DFT results

crystal, space group, functional, result
Ti₆Nb₅Au, "Immm, orthorhombic", r²SCAN, worst-axis ρ0λ 14.3 ×10⁻¹⁶ Ω m²
Y2PtGa, P4/mmm, r²SCAN, C_abs/V of a small sphere in water (400–700 nm) 21 μm²/μm³; C_abs/V of a small sphere in water (700–1350 nm) 4.6 μm²/μm³
Ba₄AuTe₃, "Pmmm, orthorhombic", r2SCAN+rVV10, average Bader volume per Ba atom 30.0 Å³; average Bader volume per Au atom 48.8 Å³; average Bader volume per Te atom 55.1 Å³
cubic perovskite RbZnF₃, "Pm3̄m, cubic", r²SCAN, valence-band separation Ev1 − Ev2 0.00 eV
Ni₅Te₄, "I4/m, tetragonal", r²SCAN, worst-axis ρ0λ 19.4 ×10⁻¹⁶ Ω m²
Ca3BiO3Cl3, Pnma, r²SCAN, closest Bi–O contact distance 2.09 Å; closest Ca–O contact distance 2.25 Å; closest Ca–Cl contact distance 2.73 Å
Co₃B₇O₁₃I, "R3c, rhombohedral", r2SCAN+U, closest B–O contact distance 1.37 Å; closest Co–O contact distance 2.03 Å; closest Co–I contact distance 2.81 Å
Zr₃AlN, "Cmcm, orthorhombic", r²SCAN, DOS at the Fermi level 0.51 per eV per atom
NaAg₂MnBr₆, "R3, rhombohedral", r2SCAN+U+rVV10, local magnetic moment on Mn 4.55 μ_B
Ni2IrZnB, P4/mmm, r²SCAN, 3d-projected electron count per Ni site in the occupied bands 8.9; normalized first moment of the occupied Ni 3d projected density of states about EF -1.86 eV; 5d-projected electron count per Ir site in the occupied bands 8.2; normalized first moment of the occupied Ir 5d projected density of states about EF -3.25 eV; 3d-projected electron count per Zn site in the occupied bands 10; normalized first moment of the occupied Zn 3d projected density of states about EF -6.96 eV
Pt₂SnBi₂, "P2₁/m, monoclinic", r2SCAN+rVV10, theoretical fundamental gap including spin–orbit effects 0.00 eV
Cs₂CaZn₃F₁₂, "R3̄m, rhombohedral", r²SCAN, local magnetic moment on Zn 0.23 μ_B
NiCu₃, "Fm3̄m, cubic", r²SCAN, plasma frequency 6.21 eV; rms electron group velocity at EF 6.21 ×10⁵ m/s; product of electrical resistivity ρ and carrier mean free path λ 8.31 ×10⁻¹⁶ Ω m²
Nb₂Ru₄Zn₃, "P3̄m1, trigonal", r²SCAN, reflectance (λ = 450 nm) 62 %; reflectance (λ = 550 nm) 59 %; reflectance (λ = 633 nm) 60 %; reflectance (λ = 650 nm) 60 %
C₆H₅Cl₃KNO₅Ru, "P1̄, triclinic", r2SCAN+rVV10, formation energy relative to the convex hull 276 meV per atom; cohesive energy per atom 4.70 eV/atom; theoretical density 2.26 g cm⁻³
Mn₅Rh₆Sb, "Immm, orthorhombic", r²SCAN, DOS at the Fermi level 0.49 per eV per atom
Pt₅Cu₂Sn, "Pbam, orthorhombic", r²SCAN, formation energy -0.26 eV/atom
YGeTe₄, "Cmc2₁, orthorhombic", r2SCAN+rVV10, Y 4d contribution to N(EF) in states per eV per Y atom 0.20; Ge 4s contribution to N(EF) in states per eV per Ge atom 0.079; Ge 4p contribution to N(EF) in states per eV per Ge atom 0.14; Te 5s contribution to N(EF) in states per eV per Te atom 0.004; Te 5p contribution to N(EF) in states per eV per Te atom 0.36
SnSbAs, "P3m1, trigonal", r2SCAN+rVV10, normalized first moment of the occupied Sb 5p projected density of states about EF -3.28 eV; 4s-projected electron count per As site in the occupied bands 1.8; normalized first moment of the occupied As 4s projected density of states about EF -10.88 eV; 4p-projected electron count per As site in the occupied bands 3.4; normalized first moment of the occupied As 4p projected density of states about EF -3.53 eV
NaLi2AsI6, R3, r2SCAN+rVV10, theoretical minimum direct band gap with spin-orbit coupling 2.30 eV
K2SrCuCl5, Cmc21, r2SCAN+rVV10, mh* along a 1.7 m0; mh* along c 4.7 m0
K10O3Br4, I4/mmm, r2SCAN + SOC, r2SCAN band gap with spin-orbit coupling 1.40 eV
W₃NiB₃, "Cmcm, orthorhombic", r²SCAN, stiffness coefficient c44 215 GPa; stiffness coefficient c55 244 GPa; stiffness coefficient c66 254 GPa
Ca₃IrZn, "P2₁/c, monoclinic", r²SCAN, closest Ir–Zn contact distance 2.49 Å; closest Ca–Ir contact distance 2.84 Å
Hf₄PdGa, "P4/mcc, tetragonal", r²SCAN, 4p-projected electron count per Ga site in the occupied bands 2.5; normalized first moment of the occupied Ga 4p projected density of states about EF -2.57 eV
Ru(SO4)2, C2/m, HSE, theoretical direct band gap 2.87 eV
CoNiRh, P21/m, r²SCAN, theoretical E_gap 0.00 eV
Zr₂IrAl₃, "R3̄m, rhombohedral", r²SCAN, formation energy -0.83 eV/atom
Cs2HfCl8, C2/m, r2SCAN+rVV10, formation energy -1.96 eV/atom
ScZr₅N₆, "C2/m, monoclinic", r²SCAN, unscreened free-electron (Drude) plasma energy 6.59 eV; minimum Drude plasma frequency over polarization directions 5.99 eV; lowest volume plasmon energy Ep 2.97 eV; transparency window width above the plasmon energy 0.23 eV; Q_LSP (−ε′/ε″) at 633 nm 8.5; solar absorptance αs (opaque) 14 %
La₂RhPtSi₄, "Amm2, orthorhombic", r²SCAN, average Bader volume per La atom 21.0 Å³; average Bader volume per Rh atom 18.9 Å³; average Bader volume per Pt atom 22.1 Å³; average Bader volume per Si atom 17.6 Å³
paramontroseite VO₂, "Pnma, orthorhombic", HSE, electron effective mass 1.00 m0